{"compound": "CdO", "system": "sheet, +2.4% biaxial strain in its plane", "method": "GGA-PBE", "work function [eV]": 4.7}
{"compound": "Mg2FeO6", "system": "2D slab", "method": "vdW-DF-cx", "remark": "doubtful: the run may have ended in a false, metastable or unconverged electronic or spin state", "work function [eV]": 8.1}
{"compound": "NbSnSe4", "system": "2D slab, keeping the NbSnS4 lattice", "method": "GGA-PBEsol", "work function [eV]": 5.1}
{"compound": "MnGaAlS4", "system": "2D slab, +1.5% in-plane uniaxial strain perpendicular to the shortest lattice vector", "method": "GGA-PBE", "remark": "doubtful", "work function [eV]": 3.7}
{"compound": "C (carbon)", "system": "2D slab", "method": "RPBE", "remark": "doubtful", "work function [eV]": 4.2}
{"compound": "HfVSe2Te2", "system": "2D slab", "method": "GGA-PBE", "remark": "doubtful", "work function [eV]": 5.1}
{"compound": "Mn2P2S3Te3", "system": "2D slab, biaxially strained in plane by +1%", "method": "GGA-PBE", "remark": "doubtful", "work function [eV]": 4.9}
{"compound": "GeSb2S4", "system": "2D slab, keeping the GeSb2Se4 lattice", "method": "PW91", "remark": "doubtful", "work function [eV]": 5.3}
{"compound": "VCl3 (vanadium(III) chloride)", "system": "2D slab", "method": "r²SCAN", "remark": "not the ground state; doubtful: the run may have ended in a false, metastable or unconverged electronic or spin state", "work function [eV]": 6.5}
{"compound": "Re2SSe3", "system": "2D slab", "method": "GGA-PBEsol", "remark": "doubtful", "work function [eV]": 4.4}
{"compound": "V2FeO6", "system": "2D slab", "method": "BLYP", "work function [eV]": 6.4}
{"compound": "Sr2CuO2I2", "system": "2D slab", "method": "PBE+D3(BJ)", "work function [eV]": 6.0}
{"compound": "IrAsI", "system": "2D slab, biaxially strained in plane by -1.5%", "method": "DFT-LDA", "remark": "doubtful", "work function [eV]": 4.6}
{"compound": "Mo2S3Se", "system": "2D slab, keeping the Sn2S3Se lattice", "method": "MS2", "remark": "doubtful", "work function [eV]": 5.5}
{"compound": "ZrTiSb2Br2", "system": "sheet, on the lattice of ZrTiAs2Br2", "method": "revPBE", "work function [eV]": 4.6}
{"compound": "Sn2WCrS8", "system": "sheet, +3% biaxial strain in its plane", "method": "optB86b-vdW", "remark": "doubtful", "work function [eV]": 4.0}
{"compound": "Nb2S3Se", "system": "sheet, on the lattice of Mo2S3Se", "method": "GGA-PBEsol", "remark": "doubtful", "work function [eV]": 5.9}
{"compound": "Y2C2IBr", "system": "2D slab, uniaxial strain εxx = +2%, x ∥ shortest lattice vector", "method": "GGA-PBE", "remark": "doubtful", "work function [eV]": 4.5}
{"compound": "TiReS4", "system": "sheet, -0.75% biaxial strain in its plane", "method": "PBEsol+SOC", "work function [eV]": 5.8}
{"compound": "TaMoSe3Te", "system": "2D slab", "method": "GGA-PBEsol", "remark": "doubtful", "work function [eV]": 5.4}
{"compound": "TaSnSe4", "system": "2D slab", "method": "r²SCAN", "work function [eV]": 5.5}
{"compound": "PdNb2Te6", "system": "sheet, +0.75% biaxial strain in its plane", "method": "rev-vdW-DF2", "work function [eV]": 4.9}
{"compound": "FeI2 (iron(II) iodide)", "system": "2D slab", "method": "HSE", "remark": "doubtful: this k-mesh is coarse for a metal", "work function [eV]": 5.1}
{"compound": "HfTiS2Se2", "system": "2D slab, uniaxial strain εxx = +1%, x ∥ shortest lattice vector", "method": "GGA-PBEsol", "remark": "doubtful", "work function [eV]": 5.4}